HSE06 ΔSCF on r2SCAN+rVV10 geometries gives a Ga atom (in C4H10GaO; bonded to O and C, and to 2 O of the surface) of the adsorbed product of the step O-GaEt2* + N2O → O-GaEt(OEt)* + N2 (earlier: GaEt3 binds at O-H and loses Et as C2H6) on hydroxylated β-Ga2O3(010), with 5.8 terminal OH and 5.8 bridging OH per nm² (coverage 0.73 per nm²) (remark: its lab check passed, but had no case like this; the product may have lower forms) a Ga 2p3/2 chemical shift referenced to the substrate's own Ga 2p3/2 line of 0.37 eV.